DFT results

Task: estimate the MACE-MPA-0+D3(BJ) (machine-learned potential) result for Rb2Cu2SSe (Amm2).
Answer: G_VRH 8.20 GPa, Young's modulus E in the Hill approximation 21.54 GPa, νH 0.314, speed of sound (longitudinal, polycrystalline) 2.845 km s⁻¹, transverse sound velocity vt of the polycrystalline aggregate 1.483 km s⁻¹ and Debye temperature ΘD from the average sound velocity 158.4 K

Q: What does DFT-LDA give for Ag3AuTeSe (R3) (-0.8% biaxial strain in the (0001) plane)?
A: The calculated electronic band gap is 0.00 eV.